Simulation summary

We ran ωB97M-V/SMD//B3LYP-D4 on the reaction of aqueous HF with Si(GeH3)3-H (a cluster model of SiGe) that breaks the Si-H bond (3 additional explicit H₂O, etchant at 1 mol L⁻¹, associative reaction path) (remark: this method missed its lab check; the change with temperature is unreliable) and found that its Gibbs energy of activation at 80 °C taken as the largest increase from the reactants or any preceding minimum is 95.3 kJ mol⁻¹ and its log10 of the reaction rate per bond in 1/s from the Eyring equation at 80 °C with 1 M etchant is -1.2.
We ran HSE06 ΔSCF on r2SCAN+rVV10 geometries on a C atom (in C4H8O; bonded to 2 H and 2 C; C-C 1.51 to 1.52 Å) of reacted butanal (inserted into a surface Si-O bond) on a-SiO2 (4.1 OH/nm²) (adsorption density 0.69 nm⁻²) (remark: not checked against measurements; one small patch, and a learned potential made the glass; the surface is metastable, as it has a lower form; other products may be lower) and found that its core-level C 1s binding-energy shift (relative to C bonded to 2 H and 2 C in gaseous butanal, 1.50 and 1.52 Å from its heavy neighbours) is -0.66 eV.
We ran DFT-r2SCAN on Sn-doped polar orthorhombic HfO2 (Pca2₁) with Sn on 6.25% of cation sites (cell relaxed to zero stress, single Hf30Sn2O64 SQS, lowest-energy polarization inversion path found with no imposed uniformity, 32 f.u.) (remark: not checked against measurements) and found that its polarization switching barrier is 65.7 meV per formula unit.
We ran scalar-relativistic r2SCAN on an isolated pair of neutral Sn and Cs atoms (lowest electronic state found, the interaction energy over the bare nuclei's repulsion) (remark: not checked against measurements) and found that its Coulomb screening factor for atoms 0.8 Å apart is 0.0157, its Coulomb screening factor for atoms 0.9 Å apart is 0.0112, its Coulomb screening factor for atoms 1 Å apart is 0.00803, its Coulomb screening factor for atoms 1.1 Å apart is 0.00581, its Coulomb screening factor for atoms 1.2 Å apart is 0.00428 and its Coulomb screening factor for atoms 1.3 Å apart is 0.00321.
We ran BEEF-vdW on rev-vdW-DF2 geometries on an ordered monolayer of the carboxylic acid C11H5F17O2 (R-COOH → RCOO* + ½ H2, R = 1H,1H,2H,2H-perfluorodecyl) on bare (100)-oriented TiN surface (coverage 2.8 molecules nm⁻², 1 per surface cell) (remark: this kind of calculation missed its lab check; such changes were mostly too negative) and found that its ΔWF upon coating is 1.00 eV.
We ran r2SCAN+rVV10 on the 180° domain wall on (10-10) in wurtzite Al0.667Mg0.222Ta0.111N (the zigzag inversion boundary IDB*, one random arrangement of 216 sites) and found that its avg. Al bond length, mid-domain is 1.904 Å, its avg. Mg bond length, mid-domain is 2.059 Å, its avg. Ta bond length, mid-domain is 1.964 Å, its mean bond distance around Al atoms at the domain wall is 1.900 Å, its mean bond distance around Mg atoms at the domain wall is 2.063 Å and its mean bond distance around Ta atoms at the domain wall is 1.947 Å.
When an In atom (bonded to 5 O; 3.97 Å from the defect) at an O vacancy holding one H (charge +1; as H on metal; the missing O was bonded to 2 Ga and 1 Zn; nearest metals Ga at 1.8 Å, Ga at 2.1 Å, Zn at 2.7 Å, In at 3.6 Å and In at 3.9 Å) in low-density amorphous InGaZnO4 (5.24 g/cm³) is calculated with HSE06 on r2SCAN geometries (remark: such values missed their lab check, which had only other elements; a learned potential made the glass), the indium-115 quadrupolar coupling C_Q is -232 MHz.
We ran LAK on r2SCAN geometries on an O atom (bonded to 1 Ga and 3 Zn; 2.46 Å from the defect) at an O vacancy holding one H (charge -1; as H on metal; the missing O was bonded to 2 Ga and 2 Zn; nearest metals Ga at 1.3 Å, Zn at 1.8 Å, Zn at 2.0 Å, Zn at 3.1 Å and Ga at 3.6 Å) in amorphous In-Ga-Zn oxide (In:Ga:Zn = 1:3:6) (remark: such values missed their lab check; a learned potential made the glass; metals trap two of the electrons, and in HSE06 such forms are almost never as stable as charge +1; includes a lasting rearrangement of the glass) and found that its ¹⁷O quadrupole coupling C_Q (eQV_zz/h) is 1.05 MHz.
When the initial uptake of RuO4 after the inhibitor isopropanol (100 Pa; a layer with a one-molecule gap in each cell wherever it stays) on pristine TiN(100) against an amorphous SiO2 surface carrying 4.1 OH groups per nm² (p_precursor = 10 Pa) is calculated with transition-state theory on r2SCAN+rVV10 (no better than guessing on published processes) (remark: this method missed its lab check on sticking probabilities; first steps on ideal surfaces, not a film's selectivity; one patch of a glass that a learned potential made; the limits are for a further step that takes 1 s or no time; the slab has a lower form; this approach missed its lab check on selectivity; uptake on SiO2 is rough; uptake on TiN(100) is rough), the lower limit of log10 of the uptake rate on TiN(100) over that on SiO2 at 150 °C is 11.3, the lower limit of log10 of the uptake rate on TiN(100) over that on SiO2 at 250 °C is 10.0, the lower limit of log10 of the uptake rate on TiN(100) over that on SiO2 at 350 °C is 9.1, the upper bound of the log10 uptake-rate ratio of TiN(100) to SiO2 at 150 °C is 23.4, the upper bound of the log10 uptake-rate ratio of TiN(100) to SiO2 at 250 °C is 22.0 and the upper bound of the log10 uptake-rate ratio of TiN(100) to SiO2 at 350 °C is 21.1.
When cubic In2O3 (space group Ia-3) in which W replaces 3.12% of the In atoms (9.5×10²⁰ cm⁻³) (ordered neutral dopants, site CN = 6 (O neighbors), undoped-host lattice (r2SCAN), site sym. 2, w/o SOC) is calculated with HSE06 on r2SCAN geometries (remark: not checked against measurements; another form is close in energy, and other methods may prefer it), the spin magnetic moment per dopant atom is 2.58 μB, the magnetisation projected onto the W atom is 1.54 μB and the moment carried by the atoms neighbouring tungsten is 0.04 μB.
We ran DFT-PBEsol on wz-GaN:Ca,Hf with 16.7% Ca and 16.7% Hf as percentages of all cation sites (fully relaxed, single Ga32Ca8Hf8N48 SQS) (remark: not checked against measurements) and found that its open-circuit longitudinal sound velocity along the c axis is 5.99 km s⁻¹.
We ran DFT-r2SCAN on an ordered alloy with Pb on 1 of 16 Si sites in silicon in Fd-3m, #227 (electrically neutral F-43m cell of Si15Pb, shear loading along [11-2] on (111), fully relaxed apart from the imposed shear) and found that its Cauchy shear stress at 1.4% shear strain is 0.75 GPa, its Cauchy shear stress at 3.5% shear strain is 1.81 GPa, its Cauchy shear stress at 7% shear strain is 3.37 GPa, its Cauchy shear stress at 10.5% shear strain is 4.63 GPa, its Cauchy shear stress at 14% shear strain is 5.60 GPa and its Cauchy shear stress at 17.5% shear strain is 6.26 GPa.
We ran DFT-r2SCAN on regular O atom near the a-HfO2/a-In3GaZn2O8 interface (2.0 Å into the amorphous HfO2 from interface 1, total charge +1, reaction: O-H → H on another O, sought towards the channel's middle) (remark: one path at one site in one model; the end differs between HSE06 and r2SCAN; not checked against measurements) and found that its Ea,rev is 0.09 eV and its ΔE_rxn is 1.06 eV.
We ran HSE06 ΔSCF on a Ga atom (bonded to 3 As at 2.43 to 2.46 Å; 0.0 Å from the defect's centre; 1.3 Å into the In0.5Ga0.5As from the interface) at a Ga dangling bond (backed by three As) (charge +1; 1.3 Å into the In0.5Ga0.5As from the interface) in a stack of Al2O3 film on the In0.5Ga0.5As(110) substrate (remark: atoms' shifts narrowly missed their lab check; one small model of the interface; the alloy is an ordered stand-in) and found that its defect-induced shift in the Ga 2p binding energy of the same atom is 1.25 eV.
We ran ωB97M-V//ωB97X-D3(BJ) on gaseous TiF(NH2)⁻ (anion of: amidofluorotitanium) and found that its ground-state multiplicity is 2.
When 1,3-cyclohexadiene on the Ir(111) surface (chd: 1,3-cyclohexadiene) is calculated with RPBE//rev-vdW-DF2 (remark: the same calculation in rev-vdW-DF2 missed its lab check), the adsorption energy E_ads (negative = bound) is -0.81 eV and the E_form using CH4 gas and H2 gas as references is 6.45 eV.
When the reaction Al(CH3)3F* → Al(CH3)3* + F* on Mo(111) is calculated with r2SCAN+rVV10//rev-vdW-DF2 (remark: the same calculation in rev-vdW-DF2 missed its lab check; the saddle is mainly another motion than the bond's breaking), the barrier height from the adsorbed reactant to the transition state is 0.16 eV.
We ran ωB97M-V without VV10//ωB97X-D3(BJ) on gaseous AlMe(OSiMe3) (name: methyl(trimethylsiloxo)aluminium) and found that its molecular dipole moment is 0.23 D.
When vacancy-compensated Sr-doped Pca2₁ Hf0.5Zr0.5O2, Sr on 6.25% of cation sites and vacancies on 3.12% of O sites (fully relaxed, single Hf15Zr15Sr2O62 SQS) is calculated with DFT-r2SCAN (remark: not checked against measurements), the calculated VBM–CBM gap (counting any defect levels) is 4.07 eV.
We ran r2SCAN-D4//ωB97X-D3(BJ) on the gas-phase dissociative ionization e⁻ + Ta(O)H2 → Ta(O)H⁺ + H + 2 e⁻ (remark: not checked against measurements; a ground state's spin is unsure) and found that its thermodynamic energy threshold E_thr at 0 K is 11.06 eV.
When H3PO4-induced Si–N bond rupture in SiH(NH2)2–NHSiH3 (a model compound for polysilazane or hydrogen-rich nitride) in aqueous media (3 additional explicit H₂O, etchant at 1 mol L⁻¹, associative reaction path) is calculated with r2SCAN-D4/SMD//B3LYP-D4 (remark: this method missed its lab check), the ΔG(separated reactants → reactant complex) at 25 °C is -7.1 kJ mol⁻¹, the free energy of the Si–O bond-forming transition state TS1 relative to the isolated reactants at 25 °C is -1.6 kJ mol⁻¹, the relative free energy ΔG of the adduct IM1 at 25 °C (separated reactants taken as zero) is -39.3 kJ mol⁻¹, the Gibbs free energy of TS2 (2 H transfers) relative to the separated reactants at 25 °C is -34.2 kJ mol⁻¹, the Gibbs free energy of the second intermediate (adduct) relative to the separated reactants at 25 °C is -72.4 kJ mol⁻¹ and the Gibbs free energy change from the separate reactants to transition state 3 (forming the Si–O bond and transferring H) at 25 °C is -50.0 kJ mol⁻¹.
When the gas-phase reaction Si(CH3)3(N(C(CH3)(NCH3))(CH3)) → Si(CH2)(CH3)(N(C(CH3)(NCH3))(CH3)) + CH4 is calculated with rev-vdW-DF2//PBE0-D3(BJ) (remark: not checked against measurements), the molar reaction enthalpy at 298 K is 151.7 kJ mol⁻¹.
When a neutral Te atom interacting with a neutral Au atom in vacuum (lowest state found, E(AB) − E(A) − E(B)) is calculated with scalar-relativistic r2SCAN (remark: not checked against measurements), the interatomic potential at 0.9 Å is 535.1 eV, the interatomic potential at 1 Å is 339.7 eV, the interatomic potential at 1.1 Å is 216.9 eV, the interatomic potential at 1.2 Å is 139.1 eV, the interatomic potential at 1.3 Å is 88.86 eV and the interatomic potential at 1.4 Å is 56.23 eV.
We ran LAK on r2SCAN geometries on a Zn atom (neighbours O at 1.88, 1.95, 2.00 and 2.02 Å; nearest metal Ga at 2.56 Å; 3.62 Å from the defect) at an O vacancy holding one H (charge 0; as H on metal; the missing O was bonded to 1 Ga and 2 Zn; nearest metals Zn at 1.4 Å, Zn at 2.0 Å, Ga at 2.6 Å, Ga at 3.2 Å and Zn at 3.5 Å) in amorphous Ga-Zn oxide (Ga:Zn = 1:2) (remark: not checked against measurements; a learned potential made the glass; the isotropic part lacks core polarization; this form is never the stable one in HSE06) and found that its A_iso(⁶⁷Zn) is -8.3 MHz, its smallest-magnitude principal component of the zinc-67 hyperfine interaction is -8.1 MHz, its ⁶⁷Zn hyperfine principal value (intermediate in magnitude) is -8.2 MHz and its largest-magnitude principal value of the ⁶⁷Zn hyperfine tensor is -8.7 MHz.
When regular Al–O bond near the interface between amorphous InGaZnO4 and amorphous Al2O3 on top of it (0.3 Å into the amorphous InGaZnO4 from interface 1, total charge 0, reaction: among the atoms of Al-O + H2, a step that breaks In-O, Zn-O, Zn-O and H-H and forms Zn-O, Zn-H, Zn-O and O-H) is calculated with HISS (remark: one path at one site in one model; not checked against measurements), the ΔE_rxn is 0.91 eV.
We ran LAK on r2SCAN geometries on an O atom (bonded to 1 In and 2 Zn; 3.60 Å from the defect) at interstitial H (charge +1; as a hydroxyl; nearest metals Zn at 2.5 Å, In at 2.6 Å, Zn at 2.6 Å, Zn at 2.6 Å and Zn at 2.6 Å) in indium zinc oxide (amorphous, 1 In per 3 Zn) (remark: such values missed their lab check; a learned potential made the glass) and found that its ¹⁷O quadrupole coupling C_Q (eQV_zz/h) is 4.52 MHz.
When germanium atom replacing molybdenum in a free-standing 2H-MoTe2 monolayer is calculated with DFT-HSE06 (remark: such values missed their lab check), the transition level ε(0/+1) measured from the VBM is 0.19 eV, the transition level ε(0/+1) measured down from the CBM is 1.38 eV, the (+1/0) charge transition level relative to the vacuum level is -5.03 eV, the transition level ε(-1/0) measured from the VBM is 0.78 eV, the transition level ε(-1/0) measured down from the CBM is 0.79 eV and the (0/-1) charge transition level relative to the vacuum level is -4.44 eV.
We ran DFT-PBEsol on planar-constrained hexagonal h-GaN with 8.33% of the cations replaced by Sc (on a wurtzite-phase (0001) template at -2% epitaxial strain, single quasirandom Ga44Sc4N48 supercell) (remark: not checked against measurements) and found that its ΔE vs. wurtzite film is 590.0 meV per formula unit.
When SnCl4 adsorbed on Ge(100) (2×1) reconstructed surface with every dimer atom capped by one H (A = 1.28 nm² per cell) is calculated with optB88-vdW//r2SCAN+rVV10 (remark: not checked against measurements), the energy of molecular adsorption, with negative values meaning bound is -0.53 eV.
When Cr at a substitutional site (Cr_Ti) in α-titanium is calculated with RPBE, the solute local moment is 2.8 μB and the defect-induced magnetic moment change ΔM is 3.0 μB.
We ran r2SCAN+rVV10 on the etch step *AlF + HF(g) → *AlF-F + H (on 1 O) (HF splitting its H-F bond) on amorphous Al2O3 with an areal fluorine density of 7.2 atoms/nm² (at a site with one Al that starts bonded to F at 1.78, O at 1.80, O at 1.88, O at 1.88 and O at 1.88 Å, 1.11 nm² cell) (remark: one patch of a glass that a learned potential made; one site of one small amorphous model; the surface is metastable, as it has a lower form; charges from the smooth valence density) and found that its atoms-in-molecules charge on the reacting oxygen atom in the transition structure is -1.59 e, its atoms-in-molecules charge on the reacting aluminum atom in the transition structure is 2.53 e, its atoms-in-molecules charge on the reacting fluorine atom in the transition structure is -0.79 e and its atoms-in-molecules charge on the reacting hydrogen atom in the transition structure is 0.71 e.
We ran optB86b-vdW on r2SCAN geometries on Mn on Ni's site in NiSi in Pnma (rich limits set by the pure elements or spontaneous vacancies, ignoring other compounds) (remark: not checked against measurements) and found that its dissolution energy of Mn from bulk Mn (Ni-rich) is 0.41 eV and its dissolution energy of Mn from bulk Mn (Si-rich) is -0.57 eV.